Calculated properties

* EuSi(010) surface (space group Cmcm, No. 63): DFT (r2SCAN) adsorption energy of whole N2 in r2SCAN -0.57 eV
* Hf4O(041) surface (space group Cmce, No. 64): DFT (r2SCAN) adsorption energy of whole N2 in r2SCAN -3.92 eV
* antiperovskite Ti3InN(100) surface: DFT (r2SCAN) adsorption energy of whole N2 in r2SCAN -2.92 eV
* Sc3InO (space group Pm-3m), (100) surface: DFT (r2SCAN) adsorption energy of whole N2 in r2SCAN -4.56 eV